DFT results

the reaction CH2* → CH* + H* on Al-terminated D023-ZrAl3(110) by harmonic transition-state theory on RPBE//rev-vdW-DF2 -> log10 of the forward rate coefficient in s⁻¹ at 200 °C 0.1, log10 of the forward rate coefficient in s⁻¹ at 300 °C 2.4, log10 of the forward rate coefficient in s⁻¹ at 400 °C 4.0, common logarithm of the rate constant of the back reaction in s⁻¹ per site, at 300 °C and unit coverages 6.1
gas-phase reaction AlMeCl2 + H2O → AlCl2(OH) + CH4 by transition-state theory on r2SCAN-D4//PBE0-D3(BJ) (remark: not checked against measurements; the reactants first form a complex; the barrier from the reactants' complex may be much higher) -> log10(k′/s⁻¹), with k′ the pseudo-first-order rate constant at 100 Pa co-reactant and 200 °C 5.0, log10(k′/s⁻¹), with k′ the pseudo-first-order rate constant at 100 Pa co-reactant and 300 °C 4.5, log10(k′/s⁻¹), with k′ the pseudo-first-order rate constant at 100 Pa co-reactant and 400 °C 4.2
second transition state for Sc–O bond cleavage in ScCl2(H2O)-OSc(OH)2(H2O) (Sc2O3 cluster model) by H3PO4 in aqueous solution, 3 further explicit waters, etchant at 1 mol/L, a path on which the metal first binds the new group; at this point: H transfer by ωB97M-V/SMD//B3LYP-D4 -> WBI of the Sc–O bond to the leaving group 0.24, IAO atomic charge at the Sc centre 1.15 e, intrinsic atomic orbital (IAO) charge of the departing oxygen -0.73 e
alpha-quartz O2Si [P3_221], Sn(Si)-Zr(Si) pair, charge +1, spin 1/2, about C1 symmetry, nucleus: Si with 4 O at 1.61 to 1.62 Å, 4.73 Å from the atom with the most spin by HSE06 (remark: the isotropic part lacks core polarization) -> ²⁹Si Fermi contact term 0.70 MHz, anisotropic part b of the silicon-29 hyperfine interaction (where A∥ = a + 2b) -0.10 MHz
AlAs (F-43m) with C on 6.25% of the Al sites (1.4×10²¹ cm⁻³), periodic array of neutral dopants, at the undoped r2SCAN lattice, no spin-orbit coupling by TASK on r2SCAN geometries (remark: not checked against measurements) -> doping-induced shift of the lowest majority-spin CBM sublevel -0.100 eV, spectral weight of the lowest level arising from conduction-band-edge splitting in the majority-spin channel 89 %, shift of the second-lowest majority-spin component of the split CBM relative to the undoped CBM 1.274 eV, w_2 of the split conduction band minimum (majority spin) 9 %
Co(CO)3(NO)* → Co(CO)2(NO)* + CO* over CoAl(110) terminated by Al and Co, C2H5 precoverage 3.3 nm⁻², 0.91 nm² of surface per periodic cell by harmonic transition-state theory on r2SCAN+rVV10//rev-vdW-DF2 (remark: the same calculation in rev-vdW-DF2 missed its lab check on clean surfaces' barriers; the energy of spin polarization is rev-vdW-DF2's; the saddle has no imaginary mode on a rigid slab; the slab's lower magnetic state isn't used; may be too fast, as any rise to the separated fragments isn't counted; further bonds break past the saddle) -> log10 of the forward rate coefficient in s⁻¹ at 200 °C 9.8, log10 of the forward rate coefficient in s⁻¹ at 300 °C 10.3, log10 of the forward rate coefficient in s⁻¹ at 400 °C 10.6
substitutional Al on a threefold-coordinated C site with three Si neighbors near the 4H-SiC/SiO2 interface (polar faces), 0.9 Å deep in 4H-SiC, interface 2, C-face (000-1) 4H-SiC/SiO2 by HSE06 (remark: one site in one model; its depth differs with its charge) -> net spin polarization N↑ − N↓ in charge state +4 0.00 μ_B, nearest-neighbour distance of the Al atom (Al–O), q = +4 1.765 Å, q_IAO(Al), charge state +4 1.50 e
isolated slab with 8 metal-atom layers built from bulk P21/c ZrO2 in the (-101) orientation, 4 H2O(ads) per side per cell, cell area 35 Å² by r2SCAN+rVV10 (remark: not checked against measurements) -> mean cation–OH bond distance for 3-fold coordinated OH at the surface 2.29 Å, mean QTAIM charge of surface OH with 3 nearest-neighbour cations -0.70 e, average Bader charge of surface H2O bonded to 1 cation -0.01 e
Ru(0001), with a quarter layer of O in hcp hollows (2×2), C atom (bonded to H, 2 C and Hf; one of 8 alike) of intact adsorbed Hf(MeCp)2Me(OMe), coverage 0.57 per nm² by PBEsol ΔSCF on r2SCAN+rVV10 geometries (remark: its lab check passed, but had no case like this; at best metastable, as a reacted form is lower) -> E_B(C 1s) (E_F = 0, calibrated to one experimental line) 284.51 eV
SiHCl2 on silicon-terminated CoSi2(111) with a pre-existing 1,4-diisopropyl-1,4-diazabutadiene (iPr-DAD) coverage of 0.7 per nm², 1.49 nm² cell, iPr-dad: 1,4-diisopropyl-1,4-diazabutadiene by r2SCAN+rVV10//rev-vdW-DF2 (remark: the same calculation in rev-vdW-DF2 missed its lab check on clean surfaces) -> formation energy relative to HCl(g), SiH4(g) and H2(g) -3.06 eV
alpha-Al2O3 [R-3c], Ge(Al)-Si(Al) pair, lowest-energy configuration for each charge state by DD-r2SCAN (remark: not checked against measurements) -> minimum principal component of the elastic dipole tensor for q = 0 (positive = expansive) 10.0 eV, middle principal value of the elastic dipole tensor P_ij at q = 0 (positive = expands the crystal) 16.7 eV, highest principal component of the elastic dipole tensor, P_max (charge state 0, positive for expansion of the host) 16.7 eV
aminated monoclinic HfO2(001) with 3.8 bridging NH2 and 3.8 bridging OH per nm², band of the symmetric N-H stretch of weakly hydrogen-bonded NH2 bonded to two Hf (one mode per cell) at the reacting site after the step N-H* + MoO2Cl2 → N-MoO2Cl* + HCl, cell covering 1.1 square nanometres by rev-vdW-DF2 (remark: the product may have lower forms) -> bond length averaged over the stretching bonds 1.026 Å